Calculated properties

crystal & space group & case & method & result \\
\hline
orthorhombic Ba$_2$ZnS$_3$ & Pnma, No. 62 & (0 0 1) slab, Ba termination above S, from the bulk band edges & r2SCAN+rVV10 & E$_{vac}$ − E$_{VBM}$ 4.2 eV \\
BaMg2Ge2 & I4/mmm & (101) surface, ending in half a plane of Ba over Mg & r²SCAN & surface energy σ 0.8 J m⁻² \\